Calculated properties

WC predicts that Na5Li3HfO6 (#146) (remark: doubtful: it includes the strain energy of another functional's geometry) has an enthalpy of formation of -1.9 eV/atom.
PET-MAD-S 1.6 (machine-learned potential) gives Hf6Al2CN (#12) a bulk modulus B of 130 GPa.
LDA predicts that CdSn3O4 (#38) has a density of states N(E) averaged over approximately EF ± 0.2 eV of 0.087 states/eV per atom.
PBE gives the (110) surface of chalcopyrite AgGaSe2 (I-42d) (4.2 Å film) a conduction band minimum below the vacuum level of 3.7 eV.
PET-OMat-S (machine-learned potential) gives RuNiAl3 (#107) an enthalpy of formation of -0.6 eV/atom.
LDA gives the (100) surface of monoclinic InGaO3 (C2/m) (19.1 Å film) an ionization energy of 6.9 eV.
PBE gives the (010) surface plane of CaHgF4 (#65) (11.1 Å film) a calculated direct gap Eg,dir of 1.897 eV.
LDA predicts that the (311) surface plane of Co (#225) (10.4 Å film) has a total magnetic moment per atom of 1.7 μ_B/atom.